Crystal, System, Functional, Remark, Result
a-InZnO (In:Zn = 1:1), "O vacancy holding one H (charge 0; as H on metal; the missing O was bonded to 1 In and 2 Zn; nearest metals Zn at 1.8 Å, Zn at 1.9 Å, In at 2.7 Å, Zn at 3.2 Å and Zn at 3.7 Å)", LAK on r2SCAN geometries, not checked against measurements; a learned potential made the glass; this form is never the stable one in HSE06, "square root of the second central moment of the full EPR spectrum due to In, Ga and H hyperfine interactions 3.9 mT; second-moment width √M_2 of the full In, Ga and H ESR hyperfine envelope omitting the nucleus with the largest share of M_2 2.8 mT; normalized participation ratio of the spin density (~160-atom cell) 0.041"
amorphous In-Ga-Zn oxide (In:Ga:Zn = 5:1:6), "O vacancy holding one H (charge 0; as H on metal; the missing O was bonded to 2 In and 2 Zn; nearest metals In at 1.6 Å, In at 2.1 Å, Zn at 2.3 Å, Zn at 3.1 Å and Zn at 3.5 Å)", LAK on r2SCAN geometries, not checked against measurements; a learned potential made the glass; it may ionize in a larger cell; this form is never the stable one in HSE06, "square root of the second central moment of the full EPR spectrum due to In, Ga and H hyperfine interactions 794.4 mT; second-moment width √M_2 of the full In, Ga and H ESR hyperfine envelope omitting the nucleus with the largest share of M_2 9.8 mT; normalized participation ratio of the spin density (~160-atom cell) 0.026"
a-InGaO (In:Ga = 1:1), "O vacancy holding one H (charge 0; as H on metal; the missing O was bonded to 2 In and 1 Ga; nearest metals Ga at 2.0 Å, In at 2.0 Å, In at 2.1 Å, In at 3.7 Å and Ga at 3.7 Å)", LAK on r2SCAN geometries, not checked against measurements; a learned potential made the glass; it may ionize in a larger cell; this form is never the stable one in HSE06, "square root of the second central moment of the full EPR spectrum due to In, Ga and H hyperfine interactions 124.0 mT; second-moment width √M_2 of the full In, Ga and H ESR hyperfine envelope omitting the nucleus with the largest share of M_2 28.9 mT; normalized participation ratio of the spin density (~180-atom cell) 0.027"
a-GaZnO (Ga:Zn = 1:2), "O vacancy holding one H (charge 0; as H on metal; the missing O was bonded to 1 Ga and 2 Zn; nearest metals Zn at 1.7 Å, Ga at 1.9 Å, Zn at 2.3 Å, Zn at 3.2 Å and Zn at 3.4 Å)", HSE06 on r2SCAN geometries, not checked against measurements; a learned potential made the glass; it may ionize in a larger cell; this form is never the stable one in HSE06, "square root of the second central moment of the full EPR spectrum due to In, Ga and H hyperfine interactions 83.0 mT; second-moment width √M_2 of the full In, Ga and H ESR hyperfine envelope omitting the nucleus with the largest share of M_2 2.7 mT; normalized participation ratio of the spin density (~160-atom cell) 0.033"
amorphous Ga2O3, "O vacancy holding one H (charge 0; as H on metal; the missing O was bonded to 3 Ga; nearest metals Ga at 1.6 Å, Ga at 1.8 Å, Ga at 2.3 Å, Ga at 3.3 Å and Ga at 3.7 Å)", DFT-r2SCAN, not checked against measurements; a learned potential made the glass; this form is never the stable one in HSE06, "square root of the second central moment of the full EPR spectrum due to In, Ga and H hyperfine interactions 117.2 mT; second-moment width √M_2 of the full In, Ga and H ESR hyperfine envelope omitting the nucleus with the largest share of M_2 8.5 mT; normalized participation ratio of the spin density (~180-atom cell) 0.027"
amorphous phase of In-Ga-Zn-O with 4:2:3 cation stoichiometry, "O vacancy holding one H (charge 0; as H on metal; the missing O was bonded to 2 In and 1 Zn; nearest metals Zn at 1.8 Å, In at 1.8 Å, In at 3.3 Å, Ga at 3.5 Å and In at 3.5 Å)", HSE06 on r2SCAN geometries, not checked against measurements; a learned potential made the glass; it may ionize in a larger cell; this form is never the stable one in HSE06, "square root of the second central moment of the full EPR spectrum due to In, Ga and H hyperfine interactions 497.5 mT; second-moment width √M_2 of the full In, Ga and H ESR hyperfine envelope omitting the nucleus with the largest share of M_2 19.0 mT; normalized participation ratio of the spin density (~170-atom cell) 0.033"